DFT results

hexagonal-diamond Ge(10$\bar{1}$1) (P6$_3$/mmc) (10.9 Å slab, dangling bonds saturated with H) was studied in PET-OMAD-S (machine-learned potential), where its surface energy referenced to the bulk and molecular H$_2$ equals 0.344 J/m^2.